Calculated properties

compound	symmetry	theory	frequency of the lowest Γ-point optical mode (negative values denote imaginary frequencies) [cm^-1]
ScGaSb2	P3m1	PET-OMAD-S+D3(BJ) (machine-learned potential)	-25.30
Al4HfZrC5	R3m	PET-OMat-S (machine-learned potential)	97.58